Simulation summary

Crystal & Symmetry & System & Theory & Distance from Pb to N (the 3 nearest N) [Å] & Stretching force constant between Pb and N (the 3 nearest N) [eV/Å²] & Distance from Pb to N (the 4th nearest N) [Å] & Stretching force constant between Pb and N (the 4th nearest N) [eV/Å²] \\
\hline
wurtzite GaN & P63mc & Pb on Ga's site, charge -1 & hybrid DFT (HSE06) & 2.26 & 8.0 & 2.60 & 2.1 \\